DFT results

| formula | system | functional | remark | result |
|---|---|---|---|---|
| amorphous SiO2 surface bearing 4.1 OH groups per nm² | reaction O-H* + HfCp(NMe2)3 → O-Hf(C5H5)(NMe2)2* + HNMe2 (HfCp(NMe2)3 = (cyclopentadienyl)tris(dimethylamido)hafnium) at a full inhibitor layer of octylphosphonic acid (bound by OctPO3H2 + OH* → PC8H18O3* + H2O; 4.1 per nm²), less one molecule per cell,, 1.45 nm² cell | rev-vdW-DF2//r2SCAN+rVV10 | not checked against measurements; one patch of a glass that a learned potential made; the reference layer relaxed to a lower form; the slab has a lower form | reaction energy to the adsorbed products, relative to the separated reactants 0.79 eV; ΔEr for non-interacting reactants going to non-interacting products 0.10 eV |
| bare Ru(0001) | reaction [C8H17S]* + HfCl4 → Cl* + [C8H17S]HfCl3 at a full inhibitor layer of 1-octanethiol (bound by OctSH → C8H17S* + ½ H2; 5.7 per nm²), 1.57 nm² cell, gas at 10 Pa | transition-state theory on optB88-vdW//r2SCAN+rVV10 | not checked against measurements; from a constrained structure, not a true saddle; the final products' energy is unknown; the top may be a constrained point on the way into the layer; with estimated vibrations | log₁₀ of the net reaction rate per surface site (s⁻¹) at 150 °C, side reactions ignored -34.1; log₁₀ of the net reaction rate per surface site (s⁻¹) at 250 °C, side reactions ignored -27.6; log₁₀ of the net reaction rate per surface site (s⁻¹) at 350 °C, side reactions ignored -23.2 |
| clean (0001) surface of cobalt | reaction Si(nPr)(OMe)3 → Si(nPr)(OMe)2* + OMe* (Si(nPr)(OMe)3 = trimethoxy(propyl)silane), 1.47 nm² cell | r2SCAN+rVV10 | not checked against measurements | ΔEr for forming the adsorbed products from the non-interacting reactants, with the surface annealed -1.55 eV |
| a-HfO2 with 6.7 F/nm² | reaction MoO2Cl2 → MoO2Cl* + Cl*, 1.19 nm² cell, gas at 10 Pa | transition-state theory on optB88-vdW//r2SCAN+rVV10 | r2SCAN+rVV10 missed its lab check on sticking probabilities; includes a rearrangement of the surface; one patch of a glass that a learned potential made; the slab has a lower form; with estimated vibrations | log10(k/s⁻¹) from the adsorbed state at 250 °C 0.7 |
| amorphous Si3N4 film surface with NH2 and NH site densities of 4.3 and 4.3 nm⁻², respectively | bis(ethylcyclopentadienyl)ruthenium adsorbed on a full inhibitor layer of pinacolborane (bound by HBpin + H* → BC6H12O2* + H2; 1.7 per nm²), less one molecule per cell,, 1.16 nm² cell | HSE06-D3(BJ)//r2SCAN+rVV10 | not checked against measurements; one patch of a glass that a learned potential made; the slab has a lower form | E_ads of the molecule (negative = bound) -1.25 eV |
| Si(100)-(2×1):NH2,H (one pair per dimer, NH2 confined to one side of the dimer row) | reaction Ru(tmm)(CO)3 → Ru(tmm)(CO)2* + CO (Ru(tmm)(CO)3 = tricarbonyl(trimethylenemethane)ruthenium) at a full inhibitor layer of butanethiol (bound by BuSH + NH2* → C4H9S* + NH3; 3.4 per nm²), less one molecule per cell,, 1.18 nm² cell | rev-vdW-DF2//r2SCAN+rVV10 | not checked against measurements; an unconfirmed saddle | TS energy relative to separated reactants 1.32 eV; activation barrier from the adsorbed state 1.87 eV; shift of the transition-state energy by the inhibitor, inhibited less uninhibited surface, each at its best site 0.11 eV |
| bare cubic TaN(100), distorted | reaction Ru(dmbd)(CO)3 → RuC9H10O3* (in which its C bonds to the surface's N; Ru(dmbd)(CO)3 = tricarbonyl(2,3-dimethylbutadiene)ruthenium), 1.54 nm² cell | RPBE//r2SCAN+rVV10 | not checked against measurements; a structure isn't fully relaxed; its electronic state is in doubt; the ideal slab's distortion is peculiar to this cell | reaction energy to the adsorbed products, relative to the separated reactants -0.40 eV |
| clean (111) surface of copper | bis(ethylcyclopentadienyl)ruthenium adsorbed on a full inhibitor layer of p-toluidine (bound by toluidine → C7H8N* + ½ H2; 4.0 per nm²), 1.48 nm² cell | rev-vdW-DF2//r2SCAN+rVV10 | not checked against measurements | E_ads of the molecule (negative = bound) -0.56 eV |
| disordered RuO2 on Ru(0001) with an OH density of 3.8 nm⁻² (ruthenium native-oxide model) | tris(acetylacetonato)ruthenium adsorbed, 1.57 nm² cell | r2SCAN+rVV10 | one patch of a glass that a learned potential made | shortest carbon–ruthenium distance, from the molecule to the surface 2.29 Å; shortest oxygen–hydrogen distance, from the molecule to the surface 1.86 Å; maximum C–C bond elongation in the adsorbed molecule relative to the free molecule 5 %; sum of the Bader net atomic charges over the adsorbed molecule 0.42 e |
| Si(110), with one H on each top Si atom versus methylated amorphous SiO2 (a model of SiOCH), with 2.8 Si-CH3 and 1.4 OH per nm² | initial uptake of tricarbonyl(2,3-dimethylbutadiene)ruthenium with no inhibitor, precursor at 10 Pa | transition-state theory on r2SCAN+rVV10 (no better than guessing on published processes) | this method missed its lab check on sticking probabilities; first steps on ideal surfaces, not a film's selectivity; one patch of a glass that a learned potential made; the limits are for a further step that takes 1 s or no time; the slab may have a lower form; this approach missed its lab check on selectivity; uptake on SiOCH may be too low | lower bound on log10 of the H:Si(110)-to-SiOCH uptake rate ratio (150 °C) -6.0; lower bound on log10 of the H:Si(110)-to-SiOCH uptake rate ratio (250 °C) -4.5; lower bound on log10 of the H:Si(110)-to-SiOCH uptake rate ratio (350 °C) -3.4; upper bound of lg(r(H:Si(110))/r(SiOCH)) at T = 150 °C -4.1; upper bound of lg(r(H:Si(110))/r(SiOCH)) at T = 250 °C -1.3; upper bound of lg(r(H:Si(110))/r(SiOCH)) at T = 350 °C 0.5 |
| Si0.5Ge0.5(100) with Si–Ge dimers each carrying OH on the Si and H on the Ge, the OH alternating sides along the row | reaction O-H* + HfCl4 → O-HfCl3* + HCl at a full inhibitor layer of (dimethylamino)trimethylsilane (bound by SiMe3(NMe2) + H* → SiC3H9* + C2H7N; 3.3 per nm²), less one molecule per cell,, 1.22 nm² cell, gas at 10 Pa | transition-state theory on ωB97M-V//r2SCAN+rVV10 | not checked against measurements; one random arrangement of the alloy; with estimated vibrations | log₁₀ of the net reaction rate per surface site (s⁻¹) at 150 °C, side reactions ignored 1.6; log₁₀ of the net reaction rate per surface site (s⁻¹) at 250 °C, side reactions ignored 2.8; log₁₀ of the net reaction rate per surface site (s⁻¹) at 350 °C, side reactions ignored 2.3 |
| bare NiAl(110) | reaction Ru(tmm)(CO)3 → C7H5O3Ru* + H* (by C-H scission; Ru(tmm)(CO)3 = tricarbonyl(trimethylenemethane)ruthenium), 0.92 nm² cell | optB88-vdW//r2SCAN+rVV10 | r2SCAN+rVV10 missed its lab check on barriers; a higher saddle may lie on the way; the adsorbed molecule has a nearly broken bond | activation barrier from the adsorbed state 0.85 eV |
| bare amorphous Al2O3 | reaction Ru(tmm)(CO)3 → Ru(tmm)(CO)2* + CO (Ru(tmm)(CO)3 = tricarbonyl(trimethylenemethane)ruthenium) at a full inhibitor layer of aniline (bound by aniline → C6H6N* + H*; 2.7 per nm²), 1.11 nm² cell | r2SCAN+rVV10 | an unconfirmed saddle; one patch of a glass that a learned potential made | q_Bader of the reacting O atom at the transition state -1.67 e; q_Bader of the reacting Ru atom at the transition state 0.81 e; q_Bader of the reacting C atom at the transition state 1.19 e |
| clean (110) surface of tungsten | reaction CoCp2 → C10H9Co* + H* (by C-H scission; CoCp2 = bis(cyclopentadienyl)cobalt), 1.13 nm² cell | optB88-vdW//r2SCAN+rVV10 | not checked against measurements | reaction energy to the adsorbed products, relative to the separated reactants -4.21 eV |
| bare Pt(111) | H2O adsorbed on a full inhibitor layer of bis(dimethylamino)dimethylsilane (bound by SiMe2(NMe2)2 → SiC6H17N2* + ½ H2; 1.2 per nm²), 1.67 nm² cell | optB88-vdW//r2SCAN+rVV10 | r2SCAN+rVV10 missed its lab check on layers' densities and losses | E_ads of the molecule (negative = bound) -0.51 eV |
| clean (110) surface of molybdenum | Mo(CO)6 adsorbed on a full inhibitor layer of diethyl sulfide (bound by Et2S → C2H5S* + C2H5*; 2.6 per nm²), less one molecule per cell,, 1.54 nm² cell | transition-state theory on r2SCAN+rVV10 | not checked against measurements; the adsorbed molecule has taken so much charge that it has all but reacted; the inhibitors move aside, over an unknown barrier; the reference layer relaxed to a lower form; with estimated vibrations | Arrhenius parameter Ea of molecular desorption at 250 °C 4.24 eV; log10(ν_des / s⁻¹) for desorption of the intact molecule at 250 °C 20.5; common logarithm of k_des in s⁻¹ for the molecularly adsorbed species leaving intact at 150 °C -30.0; common logarithm of k_des in s⁻¹ for the molecularly adsorbed species leaving intact at 250 °C -20.3; common logarithm of k_des in s⁻¹ for the molecularly adsorbed species leaving intact at 350 °C -13.8 |
| clean TiN(100) surface | reaction MoCl5 → MoCl4* + Cl* at a full inhibitor layer of phenol (bound by phenol → C6H5O* + ½ H2; 5.6 per nm²), less one molecule per cell,, 1.78 nm² cell | rev-vdW-DF2//r2SCAN+rVV10 | not checked against measurements; the top may be a constrained point on the way into the layer | TS energy relative to separated reactants 0.64 eV; shift of the transition-state energy by the inhibitor, inhibited less uninhibited surface, each at its best site 5.47 eV |
| AlN(0001), with NH2 on three in four of the top Al atoms and NH3 on the rest, carrying the product of Ru(chd)(CO)3 → Ru(chd)(CO)2* + CO | reaction Ru(chd)(CO)2* + H2 → Ru(chd)(CO)2(H2) (which leaves the surface), 1.00 nm² cell, gas at 10 Pa | transition-state theory on rev-vdW-DF2//r2SCAN+rVV10 | not checked against measurements; a barrierless path may exist; the polar slab has an unscreened field; the surface rearranged as it relaxed | log₁₀ of the net reaction rate per surface site (s⁻¹) at 150 °C, side reactions ignored 2.1; log₁₀ of the net reaction rate per surface site (s⁻¹) at 250 °C, side reactions ignored 2.6; log₁₀ of the net reaction rate per surface site (s⁻¹) at 350 °C, side reactions ignored 3.0; log₁₀ of the net reaction rate per surface site (s⁻¹) at 450 °C, side reactions ignored 3.3 |
| clean (111) face of CoSi2 exposing a Si-Co-Si triple layer | reaction HfCl4 → HfCl3* + Cl* at a full inhibitor layer of aniline (bound by aniline → C6H6N* + H*; 3.6 per nm²), 1.10 nm² cell, gas at 10 Pa | transition-state theory on optB88-vdW//r2SCAN+rVV10 | not checked against measurements; from a constrained structure, not a true saddle; the top may be a constrained point on the way into the layer; with estimated vibrations | Arrhenius activation energy at 250 °C, relative to the adsorbed state 1.37 eV; log10(k/s⁻¹) from the adsorbed state at 250 °C -0.1; log10 of the backward rate constant (s⁻¹) at 250 °C 6.9; log10(r_fwd / s⁻¹) per site at 250 °C, reverse reaction neglected -6.9 |
| hydroxylated m-ZrO2(-111) surface (4.5 bridging OH/nm²) | reaction Ru(acac)2(CO)2 → RuC12H14O6* (in which its C bonds to the surface's O; Ru(acac)2(CO)2 = bis(acetylacetonato)dicarbonylruthenium), 1.33 nm² cell | HSE06-D3(BJ)//r2SCAN+rVV10 | r2SCAN+rVV10 missed its lab check on barriers; crowded by its periodic images; includes a rearrangement of the surface; the adsorbed molecule has a nearly broken bond; the saddle may be that of another motion | activation barrier from the adsorbed state 2.67 eV |
| amorphous Ta2O5 with 4.7 OH per nm² | tricarbonyl(trimethylenemethane)ruthenium adsorbed on a full inhibitor layer of butylphosphonic acid (bound by BuPO3H2 + OH* → PC4H10O3* + H2O; 4.7 per nm²), less one molecule per cell,, 1.27 nm² cell | transition-state theory on rev-vdW-DF2//r2SCAN+rVV10 | not checked against measurements; one patch of a glass that a learned potential made; the reference layer relaxed to a lower form; the slab has a lower form; with estimated vibrations | common logarithm of k_des in s⁻¹ for the molecularly adsorbed species leaving intact at 150 °C 12.0 |